Task: estimate the r2SCAN result for a (112̄6) slab of rhombohedral Cr₂S₃ (terminated by 3 S, with Cr beneath).
Answer: surface energy 0.79 J/m²

Task: estimate the r2SCAN+rVV10 with HSE06 band edges result for a vacancy on the Zn sublattice (V(Zn)) in CsTmZnSe₃ in Cmcm, orthorhombic (optimal growth conditions for forming the defect) (remark: further charges may be stable).
Answer: formation energy with Fermi level in mid gap -0.07 eV